Computed values

InGaZnO4 (amorphous, low density, 4.75 g/cm³), In atom (bonded to 5 O at 2.03 to 2.26 Å), undefected host, quenched structure no. 8 by r2SCAN (remark: such values missed their lab check, which had only other elements; a learned potential made the glass) -> quadrupole coupling C_Q of ¹¹⁵In 224 MHz, field-gradient asymmetry η 0.78